Calculated properties

Compound  Space group  Case  Functional  Remark  Result
MgYSc2Zn4  #166  La substitutional on Y (La_Y), 25% La doping  GGA-PBEsol  -  density of states within about 0.4 eV of the Fermi level 0.652 states/eV per atom
TaWMo2Se8  #187  -  DFT-LDA  -  density of states within about 0.4 eV of the Fermi level 0.221 states/eV per atom
TiNbAl2  #123  Hf substitutional on Nb (Hf_Nb), substituted fraction x = 1/8  optPBE-vdW  -  density of states within about 0.4 eV of the Fermi level 0.659 states/eV per atom
Ru12AlGa2  I4/m  -  HSE  -  density of states within about 0.4 eV of the Fermi level 0.821 states/eV per atom
MgHfPt14  P4/mmm  neutral Pt vacancy (site 1 of 5), 32-atom cell  r2SCAN+D3(BJ)-ATM  -  density of states within about 0.4 eV of the Fermi level 1.000 states/eV per atom
Mg2PdBi  #123  -  GGA-PBEsol  -  density of states within about 0.4 eV of the Fermi level 0.363 states/eV per atom
Zr5TaC2N4  #187  -  HSE  -  density of states within about 0.4 eV of the Fermi level 0.195 states/eV per atom
Ti4Ni2P3  Amm2  Zr substituting for Ti (site 1 of 3), 1 in 16  GGA-PBEsol  -  density of states within about 0.4 eV of the Fermi level 0.566 states/eV per atom
Ba2AuIn4Ge3  #115  Hg substitutional on In (Hg_In) (site 3 of 3), 12.5% Hg doping  HSE  -  density of states within about 0.4 eV of the Fermi level 0.324 states/eV per atom
Pt4Au  C2/m  -  vdW-DF-cx  -  density of states within about 0.4 eV of the Fermi level 1.275 states/eV per atom
V2MoB6  #191  W substitutional on vanadium (W_V), substituted fraction x = 1/6  GGA-PBEsol  -  density of states within about 0.4 eV of the Fermi level 0.455 states/eV per atom
A15 Mo3Sn  #223  -  BEEF-vdW  -  density of states within about 0.4 eV of the Fermi level 0.623 states/eV per atom
Zr5Ga2Sb  #69  Sn substitutional on Sb (Sn_Sb), substituted fraction x = 1/4  GGA-PBEsol  -  density of states within about 0.4 eV of the Fermi level 1.129 states/eV per atom
Heusler Co2MnGa  -  Ni substitutional on Mn (Ni_Mn), substituted fraction x = 1/8  r²SCAN  -  density of states within about 0.4 eV of the Fermi level 0.720 states/eV per atom; spin polarisation near the Fermi level 5.85 %; net spin moment of the cell 33.54 μB; largest spin moment on one atom 2.869 μB
CrMn2Al  P4/mmm  neutral Mn-on-Cr antisite, 32-atom cell  GGA-PBEsol  doubtful  density of states within about 0.4 eV of the Fermi level 0.929 states/eV per atom; spin polarisation near the Fermi level -43.43 %; net spin moment of the cell 5.543 μB; largest spin moment on one atom 1.504 μB
Nb3Co  Pm-3n  Ir substituting for Co, 1 in 8  LDA (VWN)  -  density of states within about 0.4 eV of the Fermi level 1.046 states/eV per atom